DFT results

formula  space group  case  functional  computed lowest direct bandgap [eV]
NaGeP  P63mc  (11-20) surface, 5.4 Å film  hybrid DFT (HSE06)  1.831